Simulation summary

formula; symmetry; functional; remark; net spin moment [μB/atom]
ThSc2SrO6; Pmn2_1, orthorhombic; DFT-r2SCAN; -; 0.00
CoN2H5Cl; P1, triclinic; r²SCAN+rVV10; -; 0.00
YAgOS; P4/nmm, tetragonal; r²SCAN+D4; -; 0.00
HgAsO3; P-31m, trigonal; DFT-PBE; -; 0.00
CrCoCsSe3; Cmcm, orthorhombic; r²SCAN+rVV10; -; 0.00
Hg3CsCl5; Cmcm, orthorhombic; r²SCAN+rVV10; -; 0.00
NiVO6H6; R3, rhombohedral; r²SCAN+U+rVV10; -; 0.21
Ba2KTe2; P4/nmm, tetragonal; DFT-r2SCAN; the magnetic order is undecided; 0.04